First-principles data

At the HSE06 level, PbAg2SeS (I4cm, no. 108) shows a calculated least direct gap of 0.99 eV, a calculated band gap with spin-orbit coupling of 0.46 eV and a calculated least direct gap with spin-orbit coupling of 0.46 eV.

At the HSE06 level, NiSr4O6 (R-3c, no. 167) shows a calculated least direct gap of 2.89 eV and a calculated band gap with spin-orbit coupling of 2.89 eV.